r²SCAN run on Mg2Ge2SbPAs2 (P1) finished: hole effective mass (harmonic mean over directions) = 0.195 m0
mTASK run on HfPt2Se6 (C2/m) finished: hole effective mass (harmonic mean over directions) = 0.729 m0
r²SCAN run on RbSrRhF6 (F-43m) (remark: doubtful) finished: hole effective mass (harmonic mean over directions) = 5.460 m0
r²SCAN+D3(BJ) run on AuGaSe2 (Ibam) (remark: doubtful) finished: hole effective mass (harmonic mean over directions) = 0.288 m0
GGA-PBEsol run on LaBiSc2O6 (Pmn2_1) finished: hole effective mass (harmonic mean over directions) = 2.133 m0
r²SCAN run on V2Se5 (Pmmn) finished: hole effective mass (harmonic mean over directions) = 0.744 m0, median energy of optical transitions = 2.035 eV
r²SCAN run on bismuth niobate (Cmc2_1), (001) in-plane biaxial strain of -0.75% finished: hole effective mass (harmonic mean over directions) = 1.530 m0, E(ε) − E(0) = 1.432 meV atom⁻¹, average in-plane stress (tensile positive) = -1.914 GPa
r²SCAN+rVV10 run on La4SnPbO10 (P2/m) finished: hole effective mass (harmonic mean over directions) = 1.836 m0
LDA run on K3Na2AuO2Te (P-4m2), (001) in-plane biaxial strain of +2% finished: hole effective mass (harmonic mean over directions) = 1.272 m0, E(ε) − E(0) = 3.802 meV atom⁻¹, average in-plane stress (tensile positive) = 1.171 GPa
r²SCAN run on CuGaBr4 (I-4) (remark: doubtful) finished: hole effective mass (harmonic mean over directions) = 2.654 m0
r²SCAN run on InGaAl6Sb8 (Cm) finished: hole effective mass (harmonic mean over directions) = 0.196 m0
LDA run on Zr2PtS6 (P-3m1) finished: hole effective mass (harmonic mean over directions) = 1.156 m0
MS2 run on Ga2Se2Te (I4_1md) finished: hole effective mass (harmonic mean over directions) = 0.473 m0
r²SCAN run on RhBiSe (P213), at 3 GPa finished: hole effective mass (harmonic mean over directions) = 0.324 m0
N12 run on Cd3Zn3S2Se4 (P3m1) finished: hole effective mass (harmonic mean over directions) = 0.320 m0
mBJ run on LaGaN2 (P3_121), -3.6% strain along [0001], no Poisson relaxation (remark: doubtful) finished: hole effective mass (harmonic mean over directions) = 1.587 m0
r²SCAN run on Mg5HgSTe5 (Pmm2), at the lattice parameters of Cd5HgSTe5 finished: hole effective mass (harmonic mean over directions) = 0.524 m0
PBEsol+D3(BJ) run on Ag6SbPSe6 (R3) finished: hole effective mass (harmonic mean over directions) = 0.561 m0
mTASK run on InB4N5 (Imm2) finished: hole effective mass (harmonic mean over directions) = 0.998 m0, median energy of optical transitions = 11.87 eV
rev-vdW-DF2 run on SnSSe (P6_3mc) finished: hole effective mass (harmonic mean over directions) = 0.980 m0, G_VRH = 21.15 GPa, Hill-averaged Young's modulus = 52.35 GPa, C11 = 108.6 GPa, C12 = 30.52 GPa
r²SCAN run on B4PAsSb2 (Amm2) finished: hole effective mass (harmonic mean over directions) = 0.220 m0
vdW-DF-C09 run on 1T-hafnium disulfide (P-3m1), under uniaxial strain of +2% in the [0001] direction finished: hole effective mass (harmonic mean over directions) = 0.696 m0, E(ε) − E(0) = 1.153 meV atom⁻¹, stress along the uniaxial loading direction (positive for tension) = 0.801 GPa
WC run on Rb4NaLiB2P4 (Cm) finished: hole effective mass (harmonic mean over directions) = 1.178 m0
GGA-PBEsol run on NaBaAgHfS4 (P-421m) finished: hole effective mass (harmonic mean over directions) = 1.772 m0, relative energy E_rel (reference: I-4 ordering) = 11.61 meV atom⁻¹